Simulation summary

ordered CsK0.5Rb0.5As3 (space group #42) by HSE06 => mean distance from K to its 10 nearest neighbours 3.606 Å